With r2SCAN+rVV10, we obtain for Li4NbSe2Cl3 (R-3m) a cell volume per atom of 16.9 A^3/atom.
Calculations on Mn4O3F5 (Imm2) with r2SCAN meta-GGA yield a net magnetization of 0.00 μ_B/atom.